DFT results

Calculations on the (11-20) facet of La2ZnPtO6 in R-3 (11.4 Å film) with WC (remark: doubtful: it includes the strain energy of another functional's geometry) yield a γ_surf of 1.39 J/m^2.
With PET-OMAD-S (machine-learned potential), we obtain for the (100) surface of Ti5Pd in Cmmm (4.4 Å film) a γ_surf of 1.77 J/m^2.
With LDA, we obtain for the (101) surface of RhCo2 in P4/nmm (10.0 Å film) (remark: doubtful: it includes the strain energy of another functional's geometry) a γ_surf of 3.11 J/m^2.
Calculations on the (100) facet of CaZn2GaAl in Imm2 (10.2 Å film) with r2SCAN+rVV10 (remark: doubtful: it includes the strain energy of another functional's geometry) yield a γ_surf of 1.29 J/m^2.
Calculations on the (001) facet of Ti4SnTe8 in F-43m (5.6 Å film) with HSE06 (remark: doubtful: it includes the strain energy of another functional's geometry) yield a γ_surf of 0.13 J/m^2.
With r2SCAN, we obtain for the (11-20) facet of MoRuGe in P-6m2 (10.5 Å film) a γ_surf of 2.32 J/m^2.
Calculations on the (110) surface of Ca2HgSn in Fm-3m (13.3 Å film) with rev-vdW-DF2 (remark: doubtful: it includes the strain energy of another functional's geometry) yield a γ_surf of 0.74 J/m^2.
Calculations on the (100) facet of Sc5SnTe5 in C2/m (12.2 Å film) with SevenNet-l3i5 (machine-learned potential) yield a γ_surf of 0.72 J/m^2.
Calculations on the (001) surface of Cu2InSn in Pmmn (14.3 Å film) with PBEsol yield a γ_surf of 0.97 J/m^2.
Calculations on the (11-20) facet of Au3Cu in R-3m (8.5 Å film) with LDA (remark: doubtful: it includes the strain energy of another functional's geometry) yield a γ_surf of 1.87 J/m^2.
With PET-OMAD-S (machine-learned potential), we obtain for the (11-20) facet of Sc2CuGa3 in P3m1 (4.2 Å film) a γ_surf of 1.45 J/m^2.
Calculations on the (010) facet of MoPAs in Cmc21 (22.9 Å film) with LDA (remark: doubtful: it includes the strain energy of another functional's geometry) yield a γ_surf of 1.37 J/m^2.
Calculations on the (010) facet of Fe5Sn in C2/m (8.2 Å film) with PBEsol yield a γ_surf of 2.12 J/m^2.
With HISS, we obtain for the (101) surface of Ti5AlSb2 in I4/mcm (4.6 Å film) (remark: doubtful: it includes the strain energy of another functional's geometry) a γ_surf of 1.67 J/m^2.
With rMS-RPBEl, we obtain for the (100) facet of silver indium selenide in Pna21 (11.0 Å film) (remark: doubtful: it includes the strain energy of another functional's geometry) a γ_surf of 0.18 J/m^2.
Calculations on the (110) facet of Hf2NiAg3 in P4mm (9.7 Å film) with AM05 (remark: doubtful: it includes the strain energy of another functional's geometry) yield a γ_surf of 1.70 J/m^2.
Calculations on the (100) facet of NbNi2Si2 in I4/mmm (7.2 Å film) with PBEsol yield a γ_surf of 2.60 J/m^2.
With HISS, we obtain for the (101) facet of Zr4GeSi in P4/mcc (4.1 Å film) (remark: doubtful: it includes the strain energy of another functional's geometry) a γ_surf of 2.16 J/m^2.
Calculations on the (110) surface of Hf2NbAg in P4/mmm (9.5 Å film) with HSE06 (remark: doubtful: it includes the strain energy of another functional's geometry) yield a γ_surf of 1.91 J/m^2.
Calculations on the (10-10) facet of ScAuIn in P63/mmc (8.3 Å film) with HSE06 (remark: doubtful: it includes the strain energy of another functional's geometry) yield a γ_surf of 1.30 J/m^2.
Calculations on the (110) facet of W3Cr in Fm-3m (8.7 Å film) with SevenNet-l3i5 (machine-learned potential) yield a γ_surf of 3.49 J/m^2.
With HSE06, we obtain for the (100) facet of TaCo4Ga3 in I4/mmm (8.2 Å film) (remark: doubtful: it includes the strain energy of another functional's geometry) a γ_surf of 1.61 J/m^2.
Calculations on the (001) facet of low-cristobalite beryllium fluoride (8.3 Å film) with TPSS (remark: doubtful: it includes the strain energy of another functional's geometry) yield a γ_surf of 0.71 J/m^2.
With r2SCAN, we obtain for the (010) facet of YBiO4 in C2/c (16.6 Å film) a γ_surf of 1.43 J/m^2.